Computed values

At the HSE06 level, Ca6Ir6AlGa2 (Immm) (remark: doubtful: it includes the strain energy of another functional's geometry) shows a ΔE_mix vs. Immm Ca2Ir2Ga and Immm Ca2Ir2Al of -0.102 meV atom⁻¹.